{"formula": "rocksalt MgO with 2 Zr_Mg and 4 Li_Mg per 16 f.u.", "case": "lowest-energy configuration in the search, zero-stress geometry, symmetry C2/m", "xc": "r²SCAN+rVV10", "remark": "not checked against measurements", "max. O displacement from ideal site [angstrom]": 0.10}
{"formula": "perovskite CaTiO3 with 1 Pb for Ca in 8 formula units", "case": "stress-free, space group Pm", "xc": "r²SCAN+rVV10", "remark": "not checked against measurements", "max. O displacement from ideal site [angstrom]": 0.45}